Calculated properties

1. rhombohedral ordered IrAsTe0.25Se0.75 (space group R3, rhombohedral): GGA-PBEsol formation energy -0.51 eV/atom
2. orthorhombic Al4Ga3MgSr2 (space group C222, orthorhombic), calcium-on-strontium substitution, site fraction 1/6: HSE ΔE_sub 0.20 eV
3. cubic AuInZr (space group F-43m, cubic), (110) slab, 6.8 Å slab: r²SCAN mean nearest-neighbour (NN) spacing 2.771 Å, vertical distance between the film's topmost and bottommost nuclei 4.683 Å, shortest interatomic contact 2.740 Å
4. rhombohedral MgNiO3 (space group R-3, rhombohedral), (0001) slab, 4.5 Å slab: GW (G₀W₀@r²SCAN) computed energy gap 3.75 eV